Calculated properties

molybdenum(IV) telluride, freestanding sheet, uniaxial strain εyy = -1.6%, y in-plane and ⊥ shortest lattice vector; DFT (LDA); directionally averaged hole effective mass (harmonic mean): 0.677 mₑ; E(ε) − E(0): 2.605 meV per atom; 2D uniaxial stress σ (positive in tension): -1.486 N/m
Cu4InGa3O8 (P-3m1); vdW-DF-cx (remark: doubtful); directionally averaged hole effective mass (harmonic mean): 1.598 mₑ
AlN (F-43m); DFT (PBE) (remark: doubtful); directionally averaged hole effective mass (harmonic mean): 0.652 mₑ
La2LuO6Y (P3m1, trigonal), uniaxial strain ∥ [11-20]: +1%; DFT (PBE) (remark: doubtful); directionally averaged hole effective mass (harmonic mean): 3.528 mₑ